{"formula": "aminated monoclinic HfO2(001), with 3.8 bridging NH2 and 3.8 bridging OH per nm², then modified (added HF: 0.9 per nm²)", "case": "recoil ejection of F from the surface, kick along the outward normal to the F atom, which has 2 F-Hf bonds to the surface and lies 1.60 Å below the highest atom, 1.06 nm² cell at 0 K", "xc": "PBEsol on r²SCAN geometries", "remark": "not checked against measurements", "energy cost of removing a neutral fluorine atom with all atomic positions fixed [eV]": 7.65}